With HSE06 (on a learned potential's structures, which DFT didn't relax again where its forces were small, with any size correction from that potential's own relaxations, and in HSE06's lattice), we obtain for CaO (ion: H, by: interstitial, directions: 3) a HSE06 hydrogen interstitial migration energy for three-dimensional diffusion of 0.63 eV. Calculations on Ag₃Ru₂Sb(SO₄)₆ (P1) with r²SCAN+U (remark: the magnetic order is undecided) yield a maximum atomic magnetic moment μ_max of 0.66 Bohr magnetons, a saturation magnetic polarisation Js of 0.00 T and an energy gain of the FM state over the most stable alternative spin configuration of 0.0 meV per magnetic atom. Calculations on Cs₂BeAlTiO₄(AsO₄) (Pc) with DFT-r2SCAN yield a net spin moment of 0.00 μ_B/atom. Calculations on LuTi₃₀C₃₁ (R3̄) with DFT-PBEsol yield a rigidity modulus of 181 GPa and a Young's modulus E of 442 GPa. Calculations on the (001) surface of W6GeSi (P4mm) with DFT-r2SCAN yield a γ_surf of 1.72 J/m². Calculations on AlSeBr7 (Pc) with evGW0 yield a theoretical band gap Eg of 4.41 eV. With HSE06+D3, we obtain for Pb₃CdI₈ (P6₃mc) a theoretical Eg (direct) of 3.26 eV, a density ρ of 6.23 g cm⁻³ and a decomposition energy (negative if stable) of 10 meV per atom. With DFT-HSE06, we obtain for LiPrO₂ (P2₁/c) (remark: 4f levels left out) a theoretical band gap Eg of 4.96 eV.